Compound & System & Functional & Remark & Result \\
\hline
freestanding (100)-oriented nonpolar Pbcn HfO$_2$ thin film with a thickness of 6 cation layers & Miller indices based on a 4.9 × 5.7 × 5.2 Å unit cell, relaxed in-plane lattice constants, areas taken before relaxation, unpassivated & HSE06 on r2SCAN+rVV10 geometries & not checked against measurements; the k-mesh can miss a band edge & ionization energy averaged over both surfaces 8.61 eV; depth of the conduction band minimum below the vacuum level, averaged over both faces 2.81 eV; calculated band gap (counting any surface states) 5.80 eV \\
t-Hf$_{0.5}$Zr$_{0.5}$O$_2$ (110) slab in vacuum (P42/nmc, 6 cation layers) & planes indexed in a 3.6 × 3.6 × 5.2 Å lattice, alternating hafnium and zirconium planes, 2 F replacing oxygen at each of 1 site(s) per 26 Å² per face & HSE06 on r2SCAN+rVV10 geometries & this method missed its lab check; it may have no barrier to the lower form; only metastable; the k-mesh can miss a band edge & IP (bulk VBM, higher-vacuum-level side) 9.39 eV; bulk-based ionization potential (IP) of the surface with lower E$_{vac}$ 9.32 eV \\